HfZrN [Pmn21] was studied in r2SCAN (remark: doubtful: it includes the strain energy of another functional's geometry), where its energy of formation equals -1.42 eV per atom. A sheet of CuAlTe2 (+1.5% uniaxial strain in its plane, at right angles to a shortest lattice vector) was studied in optB88-vdW (remark: doubtful), where its hole mass (harmonic mean over directions) equals 0.407 m_e. B2 aluminium antimonide was studied in PW91 (remark: doubtful), where its mean Fermi velocity equals 13.31 10⁵ m/s. Within HSE06, ordered WSe1.25Te0.75 [P3m1] (ε_[1-100] = -1%, uniaxial) is found to have a calculated band gap of 1.05 eV. Within TPSS, a 2D sheet of ordered AsSeBr0.25Cl0.25I0.5 (uniaxial Δa/a_0 = +0.75%, with a the shortest lattice vector) is found to have a calculated smallest direct gap of 1.490 eV. Within optB88-vdW, Al4HfC4 [P-3m1] is found to have a density of states within about 0.4 eV of the Fermi level of 0.106 states/eV per atom. zinc tin trioxide [C2/m] (at a pressure of 6 GPa) was studied in PBE, where its lattice constant a equals 12.84 Å, its lattice constant b equals 3.244 Å, its lattice constant c equals 6.031 Å, its density equals 6.317 g/cm³, its mean distance to the nearest neighbour equals 1.962 Å and its shortest distance from Sn to its first shell of neighbours equals 1.986 Å. Within LDA, MgSnS2 [P4mm] is found to have a volume of 22.8 Å³ per atom. Hg2Zn3S4Se [Imm2] was studied in PBEsol, where its hole mass (harmonic mean over directions) equals 0.174 m_e. hexagonal close-packed strontium was studied in RPBE, where its density of states within about 0.2 eV of the Fermi level equals 1.409 states/eV per atom and its mean Fermi velocity equals 2.886 10⁵ m/s. Within PBE, Nd6Mn4Pt12Pd [I4/mmm] is found to have an energy of formation of -0.81 eV per atom. Experimentally, MoN (phase not stated) has a formation enthalpy of -70 kJ/mol. Within SevenNet-l3i5 (machine-learned potential), WC-type molybdenum mononitride [P-6m2] is found to have an energy of formation of -0.34 eV per atom.